Ag2CdGeS2Se2 (Fmm2) / DFT (PBEsol) / formation enthalpy: -0.29 eV/atom
YAl5B2N8 (P3m1) / HSE06 hybrid DFT / formation enthalpy: -1.08 eV/atom